ωB97X-D3(BJ) run on gaseous HfCp2(OMe)2⁻, doublet, anion of: bis(cyclopentadienyl)dimethoxohafnium (remark: more diffuse functions might bind the anion more; the ion is at best metastable) finished: minimum center–ligand bond length r(Hf–C) = 2.457 angstrom, longest Hf–C distance from the central atom to a ligand = 2.556 angstrom, minimum center–ligand bond length r(Hf–O) = 2.077 angstrom, longest Hf–O distance from the central atom to a ligand = 2.092 angstrom, Cp(centroid)–Hf–Cp(centroid) angle = 133 °, narrowest Cp-Hf-O angle = 107 °
ωB97X-D3(BJ) run on gaseous HfCpCl2⁻, singlet, anion of: dichloro(cyclopentadienyl)hafnium (remark: a ground state's spin is unsure) finished: minimum center–ligand bond length r(Hf–C) = 2.319 angstrom, longest Hf–C distance from the central atom to a ligand = 2.546 angstrom, minimum center–ligand bond length r(Hf–Cl) = 2.420 angstrom, longest Hf–Cl distance from the central atom to a ligand = 2.430 angstrom, bond angle ∠(Cl–Hf–Cl) = 116 °, smallest Cl–Hf–Cp bond angle = 116 °
ωB97X-D3(BJ) run on gaseous HfCp(NH2), name: amido(cyclopentadienyl)hafnium finished: minimum center–ligand bond length r(Hf–C) = 2.526 angstrom, longest Hf–C distance from the central atom to a ligand = 2.554 angstrom, distance between the hafnium and nitrogen atoms = 2.032 angstrom, cyclopentadienyl–hafnium–nitrogen angle = 179 °
ωB97X-D3(BJ) run on gaseous HfCp(OH), name: (cyclopentadienyl)(hydroxo)hafnium finished: minimum center–ligand bond length r(Hf–C) = 2.524 angstrom, longest Hf–C distance from the central atom to a ligand = 2.549 angstrom, distance between the hafnium and oxygen atoms = 1.913 angstrom, cyclopentadienyl–hafnium–oxygen angle = 179 °
ωB97X-D3(BJ) run on gaseous HfCp2(OH)2⁺, doublet, cation of: bis(cyclopentadienyl)dihydroxohafnium finished: minimum center–ligand bond length r(Hf–C) = 2.462 angstrom, longest Hf–C distance from the central atom to a ligand = 2.706 angstrom, Hf–O distance (center to ligand) = 1.916 angstrom, Cp(centroid)–Hf–Cp(centroid) angle = 118 °, narrowest Cp-Hf-O angle = 104 °, largest Cp(centroid)–Hf–O angle = 113 °
ωB97X-D3(BJ) run on gaseous Hf(MeCp)2Me, name: methylbis(methylcyclopentadienyl)hafnium finished: minimum center–ligand bond length r(Hf–C) = 2.272 angstrom, longest Hf–C distance from the central atom to a ligand = 2.519 angstrom, C-Hf-MeCp angle = 110 degrees, MeCp-Hf-MeCp angle = 139 degrees
PBE0-D3(BJ) run on gaseous Hf(MeCp)(NH2)3 finished: d_min(Hf-C), central atom to ligand = 2.470 angstrom, longest Hf-C bond length, centre to ligand = 2.581 angstrom, r(Hf-N) between the central atom and the ligand = 2.038 angstrom, intrinsic atomic orbital (IAO) charge of the central Hf atom = 1.40 e, Q_Bader of the central Hf = 2.44 e